Simulation summary

formula; symmetry; theory; min(E_non-FM) − EFM [meV per magnetic atom]
NaMn2HO2; Cmc21; r2SCAN; -197
tetragonal Tl2CuMnFeS4; No. 93; r2SCAN+rVV10; -312.2
1T-MnO2; P-3m1; r2SCAN+rVV10; -1
Mn2VF6; P-31m; r2SCAN; -17
orthorhombic ScRu2Si2; No. 57; r2SCAN; -11
orthorhombic LiGdO2; No. 62; r2SCAN; -4.3
LiNiFeV2O8; P1; r2SCAN+U; -7
rhombohedral MnFe2TcO6; No. 146; r2SCAN+U; -255
AgF2; Cmce; r2SCAN; -67.4
monoclinic K14Co8O23; No. 8; r2SCAN+U; -252
CoO; P63/mmc; r2SCAN+U; -61
trigonal CrV3AsSe3; No. 156; r2SCAN; -170